O3 Sc2 [R-3c, no. 167] was studied in DFT (r2SCAN), where its energy per atom referenced to the Pbca structure equals -19.33 meV atom⁻¹.
La1 O4 Ta1 [Cmc21, no. 36] was studied in DFT-PBEsol, where its energy per atom referenced to the Pbca structure equals -12.88 meV atom⁻¹.
Within hybrid DFT (HSE06), rutile SnO2 [P42/mnm, no. 136] (remark: doubtful: it includes the strain energy of another functional's geometry) is found to have an energy per atom referenced to the Pbca structure of -56.31 meV atom⁻¹.